First-principles data

r²SCAN+U predicts that Na$_2$UV$_2$O$_6$ (C2/m) has a hole effective mass along the b axis of 0.95 m_e, a hole effective mass along a direction 14° from [101] of 8.0 m_e and a hole effective mass along a direction 10° from [10$\bar{1}$] of 32 m_e.
DFT-r2SCAN gives Sr2MgIrO6 (Fm-3m) an average volume of strontium atoms by Bader partitioning of 15.9 Å³, an average volume of magnesium atoms by Bader partitioning of 4.3 Å³, an average volume of iridium atoms by Bader partitioning of 10.0 Å³ and an average volume of oxygen atoms by Bader partitioning of 12.8 Å³.